Zr2VIn3 (space group R-3m) by HSE06 => net magnetic moment 0.32 μB/atom